At the PET-OMat-S (machine-learned potential) level, Ni6Ge2Si (space group P-62m) (-1% biaxial strain in the (0001) plane) shows a volume of 12 Å³ per atom.
At the HSE level, Ba3MgO4 (space group Pm-3m) shows a hole mass (harmonic mean over directions) of 0.823 m_e.
At the r²SCAN level, BaWN3 (space group C2/m) shows a volume of 17 Å³ per atom.
At the GGA-PBEsol level, Ni2AuIn (space group P4/mmm) (remark: without LO-TO splitting) shows a highest zone-center phonon of 227 cm⁻¹.